DFT results

* copper indium iodide (CuInI4) (space group C2/m), at 2 GPa: r²SCAN+D3(BJ) longest distance from Cu to its first shell of neighbours 2.835 Å, change in volume -7.764 %
* Ag-Au-Cu compound AgAuCu4 (space group C2/m), -1% uniaxial strain along [010]: r²SCAN longest distance from Cu to its first shell of neighbours 2.876 Å, mean transverse strain 0.456 %
* Zr-Fe-Cu compound Zr3Fe2Cu (space group Cmmm), -1% biaxial strain in the (001) plane: r²SCAN longest distance from Cu to its first shell of neighbours 3.181 Å, strain normal to the (001) plane 0.764 %
* Pt-Ag-Cu compound Pt3AgCu4 (space group Pmm2), -3% uniaxial strain along [010]: r²SCAN longest distance from Cu to its first shell of neighbours 2.905 Å, mean transverse strain 1.305 %
* Cu2HgSiO4 (space group Pmn21), -2.25% uniaxial strain along [010]: r²SCAN longest distance from Cu to its first shell of neighbours 2.185 Å, mean transverse strain 0.618 %
* Nb-W-Pt-Cu compound NbWPtCu (space group Pmm2): r²SCAN longest distance from Cu to its first shell of neighbours 2.834 Å
* Cu2GeSSe2 (space group Cmc21): HSE longest distance from Cu to its first shell of neighbours 2.469 Å
* CaCu4SbAs (space group Cmmm): r²SCAN longest distance from Cu to its first shell of neighbours 2.911 Å
* gold copper aluminum telluride (Au2CuAlTe4) (space group Aem2): r²SCAN longest distance from Cu to its first shell of neighbours 2.563 Å
* CuAlSSe (space group I212121), +1% biaxial strain in the (010) plane: HSE longest distance from Cu to its first shell of neighbours 2.458 Å
* Zr-Ir-Cu compound Zr3Ir2Cu (space group Cmmm): r²SCAN longest distance from Cu to its first shell of neighbours 2.836 Å
* Na2CuSbS4 (space group Amm2), -3% biaxial strain in the (001) plane: r²SCAN longest distance from Cu to its first shell of neighbours 2.418 Å, strain normal to the (001) plane 4.133 %
* Cu2ZnGeSe4 (space group Pmn21), +0.8% biaxial strain in the (100) plane: r²SCAN longest distance from Cu to its first shell of neighbours 2.431 Å, strain normal to the (100) plane -0.686 %
* Au-Ag-Cu-Sn compound Au7AgCuSn3 (space group Imm2), -2.4% uniaxial strain along [010]: r²SCAN longest distance from Cu to its first shell of neighbours 2.960 Å, mean transverse strain 1.079 %
* Mn-Cu-Au compound Mn2CuAu3 (space group Cmmm): GGA-PBEsol longest distance from Cu to its first shell of neighbours 2.879 Å
* Pd6AuCu2Sn3 (space group Pmmm), -1.5% biaxial strain in the (010) plane: r²SCAN longest distance from Cu to its first shell of neighbours 2.850 Å, strain normal to the (010) plane 2.122 %